Computed values

We ran r²SCAN on cubic AgLiNaAs (F-43m, cubic) and found that its enthalpy of formation is -0.44 eV per atom.
We ran HSE on orthorhombic GaAlMgO4 (Cmc21, orthorhombic) and found that its mean separation ⟨d⟩ between gallium and its 6 closest neighbors is 1.992 angstrom.
When trigonal IrLiTe2 (P-3m1, trigonal) is calculated with PET-OMAD-S (machine-learned potential), the Hill-averaged shear modulus GH is 31.91 GPa, the Hill Young's modulus EH is 79.23 GPa, the elastic tensor component C11 is 144.9 GPa, the elastic tensor component C12 is 59.54 GPa, the elastic tensor component C13 is 30.75 GPa and the elastic tensor component C33 is 39.59 GPa.
When triclinic ZrSnSiGeO7 (P1, triclinic) is calculated with HSE03 (remark: doubtful), the directionally averaged hole effective mass (harmonic mean) is 2.111 m_0.
When orthorhombic AuPdRuV (Pmmm, orthorhombic) is calculated with PBEsol+DMFT, the maximum dynamically screened moment of a d shell in the paramagnetic state is 0.681 μB, the maximum instantaneous local moment of a d shell is 2.025 μB and the quasiparticle mass enhancement is 1.579.
When hexagonal Sc2SbBi (P63/mmc, hexagonal) (at p = 1 GPa) is calculated with r²SCAN, the volume is 26.1 Å^3/atom.
We ran DFT-LDA on orthorhombic Pb4SrSe2S3 (Immm, orthorhombic) and found that its calculated energy band gap is 0.83 eV.
We ran PET-OMat-S (machine-learned potential) on monoclinic SnAg4Co (C2/m, monoclinic) and found that its lowest zone-center optical phonon frequency (negative if imaginary) is 55.46 cm⁻¹.
When cubic InHgCl (F-43m, cubic) is calculated with HSE, the calculated energy band gap is 0.65 eV.
When hexagonal AuSrSb (P-6m2, hexagonal) is calculated with SevenNet-l3i5 (machine-learned potential), the enthalpy of formation is -0.87 eV per atom.
We ran r2SCAN+rVV10 on Sn3S2Se2Te2 (P3m1) and found that its unit cell dimension a is 3.856 angstrom, its c-axis lattice parameter is 19.03 angstrom, its theoretical density is 5.650 g/cc and its nearest-neighbor distance averaged over all atoms is 2.724 angstrom.
We ran vdW-DF2 on monoclinic Mg3PCl3 (Pm, monoclinic) and found that its volume is 28.1 Å^3/atom.
We ran vdW-DF-C09 on Cs2NaHgF6 (Fm-3m) (at 4 GPa) and found that its volume is 16.2 Å^3/atom.
We ran rVV10 on orthorhombic SbO2At (Cmcm, orthorhombic) (-2% equibiaxial strain in (001)) and found that its electronic density of states near the Fermi level (within about 0.2 eV) is 0.454 states/eV per atom, its strain energy per atom is 7.187 meV/atom and its mean in-plane stress σ∥ (positive = tensile) is -2.831 GPa.
When hexagonal LiB (lithium monoboride) (P63/mmc, hexagonal) is calculated with HSEsol, the lowest zone-center optical phonon frequency (negative if imaginary) is 102.5 cm⁻¹.
When trigonal InLiRbCsH6 (P3m1, trigonal) (+1.6% equibiaxial strain in (0001)) is calculated with r²SCAN, the unit cell dimension a is 6.306 angstrom, the c-axis lattice parameter is 5.132 angstrom, the theoretical density is 3.253 g/cc, the nearest-neighbor distance averaged over all atoms is 2.211 angstrom, the smallest first-neighbour distance of lithium is 2.054 angstrom and the distance from lithium to the furthest atom in its first coordination sphere is 2.058 angstrom.